Simulation summary

Within TPSS, the (100) surface of tetragonal ThOS (P4/nmm) (3.9 Å film) is found to have an ionization energy of 6.6 eV. Within MACE-MPA-0 (machine-learned potential), a neutral vacant Fe site (site 1 of 3) in tetragonal intermetallic Fe<sub>7</sub>Co (I4/mmm) (under -2.4% of biaxial strain in the (001) plane, 32-atom cell, Co-rich) is found to have a defect formation energy of 1.8 eV.